Computed values

NaRhO2 (10-14) covered by BaS (100) / r2SCAN+rVV10 / W_sep: 0.766 J/m^2 / d_min (film–substrate): 2.62 Å / interface dipole (ID): -0.827 eV
CuScO2 (10-10) covered by hexagonal La (0001) / r2SCAN+rVV10 (remark: this method failed a lab check: work of separation) / W_sep: 1.63 J/m^2
BaMoO3 (111) covered by TaSi2 (0001), fit 4 / r2SCAN+rVV10 / W_sep: 3.26 J/m^2 / d_min (film–substrate): 2.44 Å / contact potential difference (CPD): 0.365 eV
NiO (100) covered by Ni (111) / r2SCAN+rVV10 (remark: this method failed a lab check: work of separation) / W_sep: 2.02 J/m^2
F-43m GaAs(110) on F-43m CuBr(110) / r2SCAN+rVV10 / W_sep: 0.910 J/m^2 / d_min (film–substrate): 2.29 Å / interface dipole (ID): -0.143 eV
LaOF (001) covered by Mg3NF3 (100) / r2SCAN+rVV10 / W_sep: 1.48 J/m^2 / d_min (film–substrate): 1.89 Å / interface dipole (ID): -1.83 eV
tetragonal GeO2 (110) covered by CuInS2 (101) / r2SCAN+rVV10 / W_sep: 0.976 J/m^2 / d_min (film–substrate): 2.26 Å / interface dipole (ID): -0.244 eV
MgBr2 (0001) covered by InGaAs2 (112) [zincblende (110)] / r2SCAN+rVV10 / W_sep: 0.176 J/m^2 / d_min (film–substrate): 3.61 Å / interface dipole (ID): 0.125 eV